{"compound": "tetragonal Cs2MnCl4Br2", "space_group": "I4/mmm", "method": "DFT-PBEsol", "conduction-band effective mass [m_e]": 0.85}
{"compound": "MgIr2Sn2", "system": "slab model of the (10-10) surface, ca. 12 Å thick, in the ordered crystal's own setting, outermost Ir sites occupied by Pt", "method": "DFT-PBEsol", "density of states N(E) averaged over approximately E_F ± 0.2 eV [states/eV per atom]": 0.419}
{"compound": "Cs2ZnCl2F3", "space_group": "Cmmm", "method": "DFT (LDA)", "average volume per atom [A^3/atom]": 20.5}
{"compound": "MnP-type platinum monosilicide", "system": "sodium-on-silicon substitution (Na_Si), 1/16 substitution", "method": "DFT (r2SCAN)", "substitutional energy [eV]": 0.33}
{"compound": "tetragonal BeZnTe2", "space_group": "I-42d", "system": "(110) face, slab thickness = 8.3 Å", "method": "DFT-PBEsol", "γ_surf [J m-2]": 0.41}
{"compound": "monoclinic InSbS", "space_group": "C2/m", "system": "2D sheet, 1 monolayer", "method": "r2SCAN+D4", "conduction-band effective mass [m_e]": 0.27}
{"compound": "Y3Sc7", "system": "slab model of the (100) surface, around 8 Å thick, {110} surface in the parent cubic setting, substitutional Hf on the outermost Sc sites", "method": "WC", "E_vac − E_F [eV]": 3.14}
{"compound": "rhombohedral RbLaTl2Br6", "space_group": "R3", "system": "barium-on-rubidium substitution (Ba_Rb), 1/4 substitution", "method": "DFT (r2SCAN)", "total spin magnetic moment of the cell [Bohr magnetons]": 1, "maximum local spin moment [Bohr magnetons]": 0.166}